* hexagonal InGaS3 (P61, No. 169), carriers: holes: HSE06 without spin-orbit coupling, averaged at 300 K, over all directions HSE06 mean hole effective mass without spin-orbit coupling 2.91 m₀